Computed values

We ran r2SCAN+rVV10 on the Te_Se defect in V₂Se [P4/nmm] (1/8 substitution) and found that its electronic DOS in a window of about ±0.4 eV centered on the Fermi energy is 0.757 states/eV per atom. When the Cd_Zn defect (site 5 of 7) in MgHfZn₁₁ [P1̄] (1/22 substitution) is calculated with r2SCAN+SOC, the electronic DOS in a window of about ±0.4 eV centered on the Fermi energy is 0.222 states/eV per atom. We ran HSE06 on the Pd_Ni⁰ defect (site 2 of 2) in PdNi₃B₂ [Fmm2] (36-atom simulation cell) and found that its electronic DOS in a window of about ±0.4 eV centered on the Fermi energy is 0.358 states/eV per atom. We ran LDA on the V_Sb⁰ defect in Y₅Au₂Sb [I4/mcm] (32-atom simulation cell) and found that its electronic DOS in a window of about ±0.4 eV centered on the Fermi energy is 0.993 states/eV per atom. When Ta₂Ti₃WRu₆ [Immm] is calculated with optB86b-vdW, the electronic DOS in a window of about ±0.4 eV centered on the Fermi energy is 0.722 states/eV per atom. When Fe substituting for Ni (site 2 of 3) in NiAl [P3m1] (8.33% Fe) is calculated with r2SCAN, the electronic DOS in a window of about ±0.4 eV centered on the Fermi energy is 0.552 states/eV per atom, the near-EF spin polarization is -24.66 %, the net spin magnetisation per cell is 4.463 Bohr magnetons and the maximum atom-resolved spin moment is 3.077 Bohr magnetons. We ran PBEsol on the Fe_Ni defect (8-fold site) in Ti₃Ni₄ [R3̄] (1/16 substitution) and found that its electronic DOS in a window of about ±0.4 eV centered on the Fermi energy is 0.868 states/eV per atom. When a neutral Au vacancy in Au2InGa2 [P63/mmc] (30-atom cell) is calculated with r2SCAN, the electronic DOS in a window of about ±0.4 eV centered on the Fermi energy is 0.353 states/eV per atom. When the Ga_Si defect (site 1 of 2) in Ge₃Si₂C [P3m1] (1/18 substitution) is calculated with LDA, the electronic DOS in a window of about ±0.4 eV centered on the Fermi energy is 0.102 states/eV per atom. When the V_Ca⁰ defect in Ca₂LaN₂ [R3̄m] (35-atom simulation cell) is calculated with r2SCAN+D4+SOC, the electronic DOS in a window of about ±0.4 eV centered on the Fermi energy is 0.174 states/eV per atom. We ran HSE06 on the Al_Si defect (next to 3 Co and 6 Zr) in ZrCoSi [P2₁/m] (1/12 substitution) (remark: doubtful: the average over energy may be far from the value at the Fermi level itself, and can even change the other way) and found that its electronic DOS in a window of about ±0.4 eV centered on the Fermi energy is 0.452 states/eV per atom. When W substituting for Bi in Sc5Bi3S [P63/mcm] (5.56% W) is calculated with HSE06, the electronic DOS in a window of about ±0.4 eV centered on the Fermi energy is 0.548 states/eV per atom.